Task: estimate the HSE06 on r2SCAN geometries result for an O atom (bonded to 1 In, 1 Ga and 1 Zn at 1.85 to 2.12 Å) in a-InGaZnO4 (defect-free, quenched sample 7) (remark: such values missed their lab check; a learned potential made the glass).
Answer: electric quadrupole coupling constant C_Q of the O-17 nucleus 5.41 MHz

Task: estimate the r2SCAN+rVV10 result for the reaction [C5H6O2]H* + MoO2Cl2 → [C5H6O2]MoOCl2(OH)* at a full inhibitor layer of acetylacetone (enol) (bound by Hacac → C5H7O2* + ½ H2; 2.5 per nm²) on clean Ru(0001) surface (1.57 nm² cell).
Answer: Bader net atomic charge of the reacting H at the saddle point 0.64 e and Bader net atomic charge of the reacting Mo at the saddle point 2.30 e

Task: estimate the r2SCAN molecular dynamics result for a recoiling N atom in Si3N4 (β-Si3N4 structure, off the threefold axes, bonded to 3 Si, 182-atom cell at 0 K, kicked along [-0.03 -0.1 0.13 1], 60° from pointing at a bonded neighbour, on a line that passes 0.3 Å from the Si atom 3.4 Å ahead, one trajectory after a recoil of 56.3 eV).
Answer: PE at 2.43 fs, referenced to the perfect lattice 4.40 eV, PE at 3.67 fs, referenced to the perfect lattice 7.31 eV, PE at 5.37 fs, referenced to the perfect lattice 11.43 eV, PE at 7.62 fs, referenced to the perfect lattice 16.69 eV, PE at 11.89 fs, referenced to the perfect lattice 26.51 eV and PE at 17.38 fs, referenced to the perfect lattice 21.30 eV

Task: estimate the rev-vdW-DF2//r2SCAN+rVV10 result for the etch step *Ti + *OH + HBr(g) → *Ti-Br + H2O(g) (HBr turning OH into H2O; once the site has reacted with 1 HBr) on pristine rutile TiO2(110) (1.15 nm² cell) (remark: not checked against measurements; a better way to the gas may need less; no saddle was found; sensitive to the slab's thickness).
Answer: max_(i<j) (E_j − E_i) along the reaction path, including desorption 1.67 eV